DFT results

* InIr4Ti3 in P4/mmm, no. 123, neutral V(In), 32-atom host supercell: optB88-vdW DOS within ~0.4 eV of EF 0.630 states/eV per atom